Computed values

Within r2SCAN meta-GGA, AlPd<sub>2</sub>TiSr (I-4m2) is found to have a density of 6.080 g/cm³, a mean nearest-neighbour (NN) spacing of 2.724 Å, a unit-cell edge length a of 4.193 Å, a lattice constant c of 11.66 Å and a Ti-site bond length averaged over the 4 nearest neighbours of 2.586 Å. Within vdW-DF-cx, W<sub>2</sub>TaN<sub>3</sub> (P6<sub>3</sub>mc) (remark: doubtful: it includes the strain energy of another functional's geometry) is found to have an enthalpy of formation of -0.39 eV per atom. ordered Na<sub>0.5</sub>K<sub>0.5</sub>In<sub>0.5</sub>Ga<sub>0.5</sub>F<sub>3</sub> (F-43m) (+4.5% shear strain between [001] and [110]) was studied in r2SCAN meta-GGA (remark: without LO-TO splitting), where its highest-frequency Γ mode without LO–TO splitting equals 539 cm-1. Within DFT (PBEsol), rhombohedral CsNa$_2$ScCl$_6$ (No. 146) is found to have a mean atomic volume of 27.8 Å³/atom.